First-principles data

Crystal & Space group & Case & Theory & Result \\
\hline
LaPdGa2 & Cmcm & no spin & r²SCAN & formation energy per atom -0.80 eV per atom \\
SrAl2Te4 & #97 & - & r²SCAN+rVV10 & magnetic moment 0.00 μ_B/atom \\